1. Sc5Co4Ga [P4/mmm], (110) surface, 8.8 Å film: HSE06 hybrid DFT (remark: doubtful: it includes the strain energy of another functional's geometry) specific surface energy 1.76 J m-2
2. Ca4AuAgN2 [Amm2], (010) surface, 7.0 Å film: HSE06 hybrid DFT (remark: doubtful: it includes the strain energy of another functional's geometry) specific surface energy 1.15 J m-2
3. orthorhombic Y3Cu2(110) surface [#65], film 4.2 angstroms in thickness: DFT (PBEsol) specific surface energy 1.32 J m-2
4. tetragonal ordered Cd0.5Zn0.5S(100) surface [#115], film 9.8 angstroms in thickness: HSE06 hybrid DFT specific surface energy 0.42 J m-2
5. orthorhombic GaAl2P3(110) surface [#20], film 15.5 angstroms in thickness: MACE-MPA-0+D3(BJ) (machine-learned potential) specific surface energy 1.77 J m-2
6. monoclinic Cs4RhO4(010) surface [#12], film 9.9 angstroms in thickness: AM05 (remark: doubtful: it includes the strain energy of another functional's geometry) specific surface energy 0.45 J m-2
7. monoclinic KCaBrI2(010) surface [#11], film 6.9 angstroms in thickness: DFT-LDA (remark: doubtful: it includes the strain energy of another functional's geometry) specific surface energy 0.36 J m-2
8. monoclinic Sc2NO(001) surface [#15], film 4.4 angstroms in thickness: DFT (PBEsol) specific surface energy 1.39 J m-2
9. hexagonal YZrCu2Ga2(11-20) surface [#187], film 8.5 angstroms in thickness: optB88-vdW (remark: doubtful: it includes the strain energy of another functional's geometry) specific surface energy 1.81 J m-2
10. HfRuSb [F-43m], (110) surface, 17.7 Å film: r2SCAN meta-GGA specific surface energy 1.55 J m-2
11. Rh2Co3 [I4/mmm], (101) surface, 10.3 Å film: r2SCAN meta-GGA (remark: doubtful: it includes the strain energy of another functional's geometry) specific surface energy 2.36 J m-2
12. CoAg3Cu2 [P3m1], (11-20) surface, 6.8 Å film: EAM (force field) specific surface energy 1.26 J m-2
13. trigonal Mo2Cr(0001) surface [#164], film 13.2 angstroms in thickness: DFT-LDA (remark: doubtful: it includes the strain energy of another functional's geometry) specific surface energy 3.36 J m-2
14. tetragonal CaNi2SiAs(100) surface [#107], film 4.0 angstroms in thickness: r2SCAN meta-GGA specific surface energy 1.21 J m-2
15. MgCuAs [P3m1], (11-20) surface, 6.2 Å film: DFT (PBEsol) specific surface energy 0.74 J m-2
16. orthorhombic scandium digermanide (ScGe2) [#63], (100)-oriented surface, film 5.8 angstroms in thickness: DFT (PBEsol) specific surface energy 1.63 J m-2